First-principles data

crystal; symmetry; case; theory; remark; result
bare Mo(110); -; C atom (bonded to 2 H and O, and to 2 Mo of the surface) of intact adsorbed HCHO, coverage 0.89 per nm²; PBEsol ΔSCF on r²SCAN+rVV10 geometries; not checked against measurements; core-level C 1s binding-energy shift (relative to C bonded to 2 H and O in gaseous HCHO, after adding the adsorbate-free surface's work function) -4.47 eV
quartz (SiO2); P3221, #154; Hf incorporated on the Si sublattice complexed with Zr incorporated on the Si sublattice, charge -1, spin 1/2, about C1 symmetry, nucleus: O with 1 Hf at 1.92 Å and 1 Zr at 1.98 Å, 1.98 Å from the atom with the most spin; HSE06 hybrid DFT; a lower, rearranged state exists; "principal ¹⁷O hyperfine value (smallest in size) 5.76 MHz; principal ¹⁷O hyperfine value (middle in size) 7.59 MHz; principal ¹⁷O hyperfine value (largest in size) -23.5 MHz; core-polarization part of the isotropic ¹⁷O hyperfine coupling 5.44 MHz"
Ta2N; P-31m; He trapped at a vacancy of Ta, He next to 3 N; r2SCAN meta-GGA; rough, from a coarse k-mesh; relaxation volume -2.3 Å³
MgZn3Se4; P-43m; interstitial Ta, an ordered alloy; DD-RSH-CAM; "a lower state may be missing; this method missed its lab check on levels"; emission width at 300 K (electron capture at charge +3) 0.30 eV
amorphous oxide with a metal composition of In:Ga:Zn = 3:2:1; -; "O atom (bonded to 1 In and 2 Ga; 3.45 Å from the defect) at an O vacancy (charge +2; the missing O was bonded to 3 In and 1 Ga; nearest metals In at 2.3 Å, In at 2.4 Å, Ga at 2.4 Å, In at 2.5 Å and Ga at 3.7 Å)"; LAK on r²SCAN geometries; "such values missed their lab check; a learned potential made the glass; the sign means little, as η is near 1"; quadrupole coupling C_Q of ¹⁷O 3.62 MHz
GaN(0001) with 3 F per 4 outermost Ga atoms; -; ligand transfer F* + SiHCl(CH3)2 → Cl* + SiHF(CH3)2, which hands Cl to a top Ga atom (originally bonded to 3 N and 3 F), periodic surface cell, 1.40 nm² in area; r²SCAN+rVV10; the polar slab has an unscreened field; "Cl-Ga distance at the transition state (a bond that the reaction forms) 2.71 Å; Si-F distance at the transition state (a bond that the reaction forms) 2.17 Å; Si-Cl distance at the transition state (a bond that the reaction breaks) 2.26 Å; lower bound on the transition state's imaginary frequency 128 cm-1"
alpha-Al2O3; R-3c; Ca on Al's site next to a vacancy of O, charge 0, spin 1/2, about C1 symmetry, nucleus: Al with 5 O at 1.76 to 1.98 Å, 3.79 Å from the atom with the most spin; DD-PBE0 on HSE06 geometries; the isotropic part lacks core polarization; "isotropic ²⁷Al hyperfine coupling a 28.2 MHz; axial ²⁷Al hyperfine coupling b (A∥ = a + 2b) 4.97 MHz"
GaAl7N8; Cm, #8; Ca incorporated on the Al sublattice, ordered-alloy cell, site 2a, N coordination number 4, mean interatomic distance to these N atoms 1.90 Å; HSE06 hybrid DFT; "a lower state may be missing; a further charge may be stable; not checked against measurements"; "highest stable charge 1 e; lowest stable charge -1 e"